Simulation summary

a Ge dangling bond (backed by three O) with added H near the interface of nitrided GeO2 on Ge(001), 5.1 Å into the amorphous GeO2 from interface 1 | r²SCAN (remark: one site in one model; the defect moves or rebonds away from this site; a lower structure may be missing; not checked against measurements) | binding energy (positive if bound) relative to interstitial H 5.1 Å into the amorphous GeO2 (Fermi level at the VBM of Ge): 1.26 eV | binding energy (positive if bound) relative to interstitial H 5.1 Å into the amorphous GeO2 (Fermi level at mid-gap of Ge): 1.45 eV